transition-state theory on optB88-vdW//r²SCAN+rVV10 run on amorphous HfO2 with 6.7 OH per nm², reaction O-H* + HfCl4 → O-HfCl3* + HCl at a full inhibitor layer of p-toluidine (bound by toluidine + OH* → C7H8N* + H2O; 4.2 per nm²), 1.19 nm² cell, gas at 10 Pa (remark: not checked against measurements; an unconfirmed saddle; one patch of a glass that a learned potential made; other bonds change too; with estimated vibrations) finished: log10 of the first-order rate constant for reaction of the adsorbed species, in s⁻¹, at 250 °C = -6.7